rhombohedral lanthanum aluminate (R-3c, rhombohedral) was studied in r2SCAN, where its lattice parameter a equals 5.368 Å, its length of lattice vector c equals 13.11 Å, its mass per unit volume equals 6.513 g cm⁻³, its mean nearest-neighbour (NN) spacing equals 2.027 Å and its smallest interatomic separation equals 1.903 Å. Experimentally, LaAlO3 (R-3c) has a = 3.78 Å (perovskite) and a density of 6.51 g/cm³ (pseudocubic perovskite, single crystal, 298 K).